TM run on Rb2KMnF6 (I4/m), S_F (4-fold site), 1 out of 18 finished: M_tot per cell = 11 μB, maximum local spin moment = 3.640 μB
DFT-PBEsol run on chalcopyrite silver indium telluride, Hf_In, 1 out of 8 (remark: doubtful: the moment doesn't fit the electron count, so bands are partly filled on this k-mesh) finished: M_tot per cell = 0.779 μB, maximum local spin moment = 0.267 μB
DFT-r2SCAN run on BaSr2S3 (P-3m1), Va_Ba^×, 24 atoms/cell (remark: doubtful: the moment doesn't fit the electron count, so bands are partly filled on this k-mesh) finished: M_tot per cell = 1.672 μB, maximum local spin moment = 0.199 μB
rVV10 run on PtS2O8 (C2/m), Cu_i^×, 33 atoms/cell finished: M_tot per cell = 1 μB, maximum local spin moment = 0.497 μB
DFT-PBEsol run on tribarium silicate (Ba3SiO5) (I4/mcm), Bi_Ba (10-fold site), 1 out of 12 finished: M_tot per cell = 1 μB
DFT-r2SCAN run on ordered CuIn0.5Al0.5O2 (C2/m), Va_In^×, 32 atoms/cell finished: M_tot per cell = 3 μB, maximum local spin moment = 0.346 μB
DFT-r2SCAN run on ordered AlP0.4As0.4Sb0.2 (Cm), Ge_Al (next to 1 As and 3 P), 1 out of 15 (remark: doubtful) finished: M_tot per cell = 0.251 μB, maximum local spin moment = 0.037 μB
r2SCAN+rVV10 run on LaAuO3 (P2_1/m), Zn_Au, 1 out of 6 finished: M_tot per cell = 1 μB, maximum local spin moment = 0.238 μB
DFT-PBEsol run on UWB4 (Cmmm), Va_W^×, 24 atoms/cell (remark: doubtful) finished: M_tot per cell = 1.768 μB
SOGGA run on Mg3Cd2Zn3S8 (Pm), Sb substituting for Mg (site 3 of 3), 1 in 6 (remark: doubtful) finished: M_tot per cell = 0.334 μB, maximum local spin moment = 0.079 μB
rSCAN run on beta-tellurium(VI) oxide, gold on the tellurium site, Au doping level: 25% finished: M_tot per cell = 1 μB, maximum local spin moment = 0.115 μB
DFT-HSE06 run on ZrS3 (P21/m), Mn substituting for S (site 1 of 3), 1 in 24 (remark: doubtful) finished: M_tot per cell = 5 μB
DFT (LDA) run on TiAu2 (I4/mmm), Rh_Ti, 1 out of 9 (remark: doubtful) finished: M_tot per cell = 0.011 μB
DFT-r2SCAN run on IrRh (R-3m), Co_Ir, 1 out of 16 (remark: doubtful) finished: M_tot per cell = 2.283 μB
DFT-r2SCAN run on GaBP2 (P3m1), Va_Ga^× (site 2 of 2), 32 atoms/cell (remark: doubtful: the moment doesn't fit the electron count, so bands are partly filled on this k-mesh) finished: M_tot per cell = 0.874 μB, maximum local spin moment = 0.075 μB
r2SCAN+D3(BJ) run on Ga3NP2 (Imm2), neutral Ga vacancy (next to 1 N), 30-atom cell finished: M_tot per cell = 1 μB, maximum local spin moment = 0.248 μB
DFT-r2SCAN run on copper metasilicate (CuSiO3) (Pmma), Li_Cu, 1 out of 8 (remark: not the ground state) finished: M_tot per cell = 6 μB, maximum local spin moment = 0.695 μB
DFT-r2SCAN run on L12 CrPd3, Co_Cr, 1 out of 8 (remark: doubtful) finished: M_tot per cell = 0.366 μB
DFT-r2SCAN run on HZn2BO4 (P2_1), Va_Zn^× (site 2 of 2), 32 atoms/cell finished: M_tot per cell = 2 μB, maximum local spin moment = 0.326 μB
r2SCAN+D3(BJ) run on Ga2Al2NP3 (P1), neutral P vacancy (site 2 of 3), 32-atom cell finished: M_tot per cell = 1 μB, maximum local spin moment = 0.099 μB
PBEsol+SOC run on SrSi2-type barium disilicide, Re_Si, 1 out of 16 (remark: doubtful) finished: M_tot per cell = 0.264 μB, maximum local spin moment = 0.061 μB, largest magnitude of the atomic orbital moment μL = 0.005 μB
r2SCAN+rVV10 run on wurtzite-stannite Cu2MnGeS4, Cu_Ge^×, 32 atoms/cell finished: M_tot per cell = 17 μB, maximum local spin moment = 4.194 μB
r2SCAN+rVV10 run on KVCl6 (F-43m), Va_K^×, 32 atoms/cell (remark: doubtful) finished: M_tot per cell = 1 μB
DFT-r2SCAN run on Gd3TaO7 (C222_1), F_O (site 3 of 5), 1 out of 28 finished: M_tot per cell = 83 μB, maximum local spin moment = 6.914 μB